Calculated properties

HgAsSb in P3m1, -1% biaxial strain in the (0001) plane; DFT-r2SCAN; cell volume per atom 27 A^3/atom
AlCuNiRh in No. 47; PET-OMat-S (machine-learned potential); cell volume per atom 12 A^3/atom